Computed values

1. Ag5Au2 in I4/mmm, ε_biax = +2% in the (100) plane, all other strains zero: EAM (force field) energy relative to the unstrained structure 9.615 meV per atom, half-trace of the in-plane stress tensor (compression negative) 4.254 GPa
2. hexagonal tricobalt nitride: DFT (PBEsol) electronic DOS in a window of about ±0.2 eV centered on the Fermi energy 1.204 states/eV per atom, DOS spin polarization near E_F -42.99 %, maximum atom-resolved spin moment 0.841 Bohr magnetons
3. NbRu2Fe in P4/mmm: PBEsol+DMFT maximum dynamically screened moment of a d shell in the paramagnetic state 2.723 Bohr magnetons, largest instantaneous d-shell magnetic moment 2.913 Bohr magnetons
4. InBiTa2O8 in I-4: CHGNet 0.3.0+D3(BJ) (machine-learned potential) cell volume per atom 12 A^3/atom
5. NiAu5 in P2/m: DFT (PBEsol) enthalpy of formation 0.1 eV/atom
6. Nb3MoRu2 in P4/mmm: DFT (r2SCAN) cell volume per atom 16 A^3/atom
7. RuMnIr6 in P4/mmm: v2-sregTM electronic DOS in a window of about ±0.4 eV centered on the Fermi energy 0.871 states/eV per atom, maximum atom-resolved spin moment 2.863 Bohr magnetons
8. Ge6SnSi3C6 in Pm, +2% biaxial strain in the (001) plane, other dimensions held: PET-OMat-S (machine-learned potential) energy relative to the unstrained structure 11.77 meV per atom, half-trace of the in-plane stress tensor (compression negative) 6.297 GPa
9. BaCa2Cu2Al2 in R-3m: MACE-MPA-0 (machine-learned potential) (remark: doubtful: it relaxed to a cell whose proportions differ from the given one's by over 8%) lowest Γ-point phonon frequency excluding acoustic modes (imaginary reported as negative) 61.60 cm-1
10. CoNiAs in F-43m: WC enthalpy of formation -0.2 eV/atom
11. epsilon-indium(II) selenide: PET-MAD-S 1.6+D3(BJ) (machine-learned potential) enthalpy of formation -0.7 eV/atom [measured: InSe (phase not stated): formation enthalpy -118 kJ/mol (powder, 298.15 K, uncertainty 13 kJ/mol, auxiliary data not documented, oxygen combustion calorimetry)]
12. BaCuCrF6 in C2: DFT (PBEsol) (remark: doubtful) effective mass of electrons 4.08 m_e